{"formula": "TiTa2NbB4", "sg": "No. 25", "xc": "r²SCAN", "states at Fermi level with spin-orbit coupling [per eV per atom]": 0.23, "cohesive energy with spin-orbit coupling [eV/atom]": 7.25}
{"formula": "ZrZn3", "sg": "No. 194", "xc": "r²SCAN", "resistivity times mean free path along worst axis [×10⁻¹⁶ Ω m²]": 16.0}
{"formula": "KOsCl6", "sg": "No. 148", "xc": "r²SCAN+rVV10", "largest spin moment within a sphere [μB]": 1.59}
{"formula": "Y2VGa6", "sg": "No. 164", "xc": "r²SCAN", "shear modulus [GPa]": 47.4, "Young's modulus [GPa]": 120, "Poisson ratio": 0.27, "density [g/cm³]": 6.41, "hydrostatic bulk modulus [GPa]": 86.4, "universal anisotropy index": 0.07}
{"formula": "Y5Ir2O12", "sg": "No. 12", "xc": "r²SCAN", "bulk over shear modulus": 2.35, "longitudinal sound speed [km/s]": 6.17, "transverse sound speed [km/s]": 3.22, "mean sound speed [km/s]": 3.60, "Debye temperature [K]": 453, "minimum lattice thermal conductivity [W/(m K)]": 1.3}
{"formula": "V6CoRu5", "sg": "No. 71", "xc": "r²SCAN + SOC", "orbital moments (spins along a, Co) [μB]": 0.044, "orbital moments (spins along b, Co) [μB]": 0.044}
{"formula": "Bi3SbS6", "sg": "No. 36", "xc": "r²SCAN+rVV10 shifted to the HSE06 gap", "computed onset above band gap [eV]": 0.26, "onset of direct absorption at 10 per μm [eV]": 2.10, "direct absorption at 589 nm [per μm]": 10, "efficiency of an ideal solar cell 0.5 μm thick by direct absorption [%]": 20.3}
{"formula": "Hf2IrAu3", "sg": "No. 99", "xc": "r²SCAN", "states at the Fermi level per eV per atom of its element (Hf 5d)": 0.51, "states at the Fermi level per eV per atom of its element (Ir 5d)": 0.74, "states at the Fermi level per eV per atom of its element (Au 5d)": 0.040}
{"formula": "Li3Ce2ZrS6", "sg": "No. 12", "xc": "r²SCAN", "net moment [μB per atom]": 0.0}
{"formula": "FeCoGe4", "sg": "Cmmm", "xc": "r²SCAN", "colour CIELAB (L*)": 74, "colour CIELAB (a*)": 0.00, "colour CIELAB (b*)": -4, "colour CIELAB (C*)": 4}
{"formula": "Ru3PtAl4", "sg": "No. 166", "xc": "r²SCAN", "mean Bader charge (Ru) [e]": -2.05, "mean Bader charge (Pt) [e]": -2.34, "mean Bader charge (Al) [e]": 2.12}
{"formula": "SrRuIrSi2", "sg": "I-4m2", "xc": "r²SCAN", "unscreened plasma energy of free electrons [eV]": 3.96, "least unscreened plasma energy over polarisations [eV]": 3.46, "lowest plasmon [eV]": 15.96, "sunlight absorbed by an opaque piece [%]": 53, "daylight through a 10 nm film [%]": 33, "width of hyperbolic range [eV]": 0.00}
{"formula": "ScCo4Ru", "sg": "No. 216", "xc": "r²SCAN", "unscreened plasma energy of free electrons [eV]": 3.50, "lowest plasmon [eV]": 9.56, "plasmonic quality −ε1/ε2 at 633 nm": 0.10, "sunlight absorbed by an opaque piece [%]": 37, "daylight through a 10 nm film [%]": 17, "mean interband ε2 from 800 to 2500 nm": 54}
{"formula": "SrRuSb2", "sg": "P4/nmm", "xc": "r²SCAN+rVV10", "colour CIELAB (L*)": 75, "colour CIELAB (a*)": 6, "colour CIELAB (b*)": 3, "colour CIELAB (C*)": 6}
{"formula": "Ta2VW", "sg": "No. 225", "xc": "r²SCAN", "plasma frequency [eV]": 4.88, "rms Fermi velocity [×10⁵ m/s]": 4.62, "resistivity times mean free path [×10⁻¹⁶ Ω m²]": 10.8}
{"formula": "Cs2RbAg2Br7", "sg": "No. 139", "xc": "r²SCAN+rVV10", "plasma frequency [eV]": 2.31, "rms Fermi velocity [×10⁵ m/s]": 6.13, "resistivity times mean free path [×10⁻¹⁶ Ω m²]": 56.8, "lowest plasma frequency [eV]": 0.23, "highest plasma frequency [eV]": 2.83, "resistivity times mean free path along best axis [×10⁻¹⁶ Ω m²]": 38.0}
{"formula": "AgScS2", "sg": "P3m1", "xc": "r²SCAN", "energy of formation [eV per atom]": -1.4}
{"formula": "CmCoH6", "sg": "No. 166", "xc": "r²SCAN", "hole mass (in the ab plane) [m_e]": 0.40, "hole mass (along c) [m_e]": 0.35}
{"formula": "In3Zr3TiSe8", "sg": "No. 166", "xc": "HSE06", "computed band gap [eV]": 0.0}
{"formula": "PuAu2Si2", "sg": "No. 139", "xc": "r²SCAN", "largest spin moment within a sphere [μB]": 5.13}
{"formula": "CaSc2GaO", "sg": "No. 123", "xc": "r²SCAN", "absorption of a small sphere in water (400 to 700 nm) [μm²/μm³]": 18, "absorption of a small sphere in water (700 to 1350 nm) [μm²/μm³]": 3.7}
{"formula": "CSO3ClF3", "sg": "P21/c", "xc": "r²SCAN+rVV10", "mean electron mass [electron masses]": 2.10}
{"formula": "YInSn", "sg": "P3m1", "xc": "r²SCAN", "energy of formation [eV per atom]": -0.5}
{"formula": "Pd6Au5In", "sg": "No. 65", "xc": "r²SCAN", "interband ε2 (0.5 eV)": 37, "interband ε2 (0.75 eV)": 25, "interband ε2 (1 eV)": 25, "interband ε2 (1.25 eV)": 26, "interband ε2 (1.5 eV)": 22, "interband ε2 (2 eV)": 17}